DFT results

When Fe₃Co₂Ga₃ intermetallic (R3m) is calculated with r2SCAN with spin–orbit coupling, the magnetocrystalline anisotropy energy per unit volume is 0.033 MJ/m³ and the E_MCA is 0.0040 meV per magnetic atom.
We ran r2SCAN with spin–orbit coupling on Sc6Co2Ru (Immm) and found that its magnetocrystalline anisotropy energy per unit volume is 0.044 MJ/m³ and its E_MCA is 0.023 meV per magnetic atom.
When HfCr4Al (F-43m) is calculated with r2SCAN with spin–orbit coupling, the magnetocrystalline anisotropy energy per unit volume is 0.53 MJ/m³ and the E_MCA is 0.076 meV per magnetic atom.
When Ni₃Cu intermetallic (Cmmm) is calculated with r2SCAN with spin–orbit coupling, the magnetocrystalline anisotropy energy per unit volume is 0.059 MJ/m³ and the E_MCA is 0.0053 meV per magnetic atom.
When Ta₂MnPt₉ intermetallic (P4/mmm) is calculated with r2SCAN with spin–orbit coupling, the magnetocrystalline anisotropy energy per unit volume is 0.0015 MJ/m³ and the E_MCA is 0.0018 meV per magnetic atom.
When Ga₂Mn₄CN (P3̄m1) is calculated with r2SCAN with spin–orbit coupling, the magnetocrystalline anisotropy energy per unit volume is -0.029 MJ/m³ and the E_MCA is -0.0042 meV per magnetic atom.
When Nb2Co3Ir3 (Amm2) is calculated with r2SCAN with spin–orbit coupling, the magnetocrystalline anisotropy energy per unit volume is 1.45 MJ/m³ and the E_MCA is 0.33 meV per magnetic atom.
We ran r2SCAN with spin–orbit coupling on VCrFe₂ intermetallic (Cmm2) and found that its magnetocrystalline anisotropy energy per unit volume is 0.38 MJ/m³ and its E_MCA is 0.055 meV per magnetic atom.
When FeZn₈ intermetallic (I4/mmm) is calculated with r2SCAN with spin–orbit coupling, the magnetocrystalline anisotropy energy per unit volume is 0.030 MJ/m³ and the E_MCA is 0.023 meV per magnetic atom.
When Y₂CoRu intermetallic (Fm3̄m) is calculated with r2SCAN with spin–orbit coupling, the magnetocrystalline anisotropy energy per unit volume is -0.16 MJ/m³ and the E_MCA is -0.079 meV per magnetic atom.
We ran r2SCAN with spin–orbit coupling on Fe₂CoAuN (iron cobalt gold nitride) (P4/mmm) and found that its magnetocrystalline anisotropy energy per unit volume is 0.16 MJ/m³ and its E_MCA is 0.020 meV per magnetic atom.
When V4Fe5Al (P4/mmm) is calculated with r2SCAN with spin–orbit coupling, the magnetocrystalline anisotropy energy per unit volume is -0.082 MJ/m³ and the E_MCA is -0.0070 meV per magnetic atom.
We ran r2SCAN with spin–orbit coupling on MnB4 (Immm) and found that its magnetocrystalline anisotropy energy per unit volume is 0.027 MJ/m³ and its E_MCA is 0.0060 meV per magnetic atom.
We ran r2SCAN with spin–orbit coupling on Ti₆Mn₅Au intermetallic (Immm) and found that its magnetocrystalline anisotropy energy per unit volume is 0.24 MJ/m³, its E_MCA is 0.054 meV per magnetic atom, its anisotropy field is 1.4 T, its magnetic hardness parameter √(K/(μ₀M_s²)) is 1.32 and its theoretical limit of the magnetic energy product (BH)_max is 35 kJ/m³.
We ran r2SCAN with spin–orbit coupling on Sc₂ZrCo₂ intermetallic (P4/mbm) and found that its magnetocrystalline anisotropy energy per unit volume is 0.13 MJ/m³ and its E_MCA is 0.036 meV per magnetic atom.
We ran r2SCAN with spin–orbit coupling on Ti₂VMn₅B₂ (titanium vanadium manganese boride) (P4/mbm) and found that its magnetocrystalline anisotropy energy per unit volume is 0.34 MJ/m³, its E_MCA is 0.040 meV per magnetic atom, its anisotropy field is 1.2 T, its magnetic hardness parameter √(K/(μ₀M_s²)) is 0.95 and its theoretical limit of the magnetic energy product (BH)_max is 93 kJ/m³.
When HfTiAu₆ intermetallic (Pmm2) is calculated with r2SCAN with spin–orbit coupling, the magnetocrystalline anisotropy energy per unit volume is 0.050 MJ/m³ and the E_MCA is 0.044 meV per magnetic atom.
When CrVSe₃ (chromium vanadium selenide) (R3̄) is calculated with r2SCAN with spin–orbit coupling, the magnetocrystalline anisotropy energy per unit volume is -0.30 MJ/m³ and the E_MCA is -0.095 meV per magnetic atom.
When FeCoAs₄ (iron cobalt arsenide) (P2/m) is calculated with r2SCAN with spin–orbit coupling, the magnetocrystalline anisotropy energy per unit volume is 0.028 MJ/m³ and the E_MCA is 0.0080 meV per magnetic atom.
We ran r2SCAN with spin–orbit coupling on Mn4Pt15Ga (P4/mmm) and found that its magnetocrystalline anisotropy energy per unit volume is 0.41 MJ/m³, its E_MCA is 0.19 meV per magnetic atom, its anisotropy field is 1.4 T, its magnetic hardness parameter √(K/(μ₀M_s²)) is 0.99 and its theoretical limit of the magnetic energy product (BH)_max is 104 kJ/m³.
We ran r2SCAN with spin–orbit coupling on Mn2Pd3Au3 (Immm) and found that its magnetocrystalline anisotropy energy per unit volume is 0.22 MJ/m³, its E_MCA is 0.086 meV per magnetic atom, its anisotropy field is 0.68 T and its magnetic hardness parameter √(K/(μ₀M_s²)) is 0.65.
We ran r2SCAN with spin–orbit coupling on Ni₆Rh₅Cu intermetallic (Cmmm) and found that its magnetocrystalline anisotropy energy per unit volume is 1.92 MJ/m³, its E_MCA is 0.16 meV per magnetic atom, its anisotropy field is 6.0 T, its magnetic hardness parameter √(K/(μ₀M_s²)) is 1.94 and its theoretical limit of the magnetic energy product (BH)_max is 127 kJ/m³.
When rhombohedral lanthanum chromium oxide is calculated with r2SCAN with spin–orbit coupling, the magnetocrystalline anisotropy energy per unit volume is 0.090 MJ/m³ and the E_MCA is 0.033 meV per magnetic atom.
When Rb₃V₂F₇ (rubidium vanadium fluoride) (I4/mmm) is calculated with r2SCAN with spin–orbit coupling, the magnetocrystalline anisotropy energy per unit volume is 0.010 MJ/m³ and the E_MCA is 0.0063 meV per magnetic atom.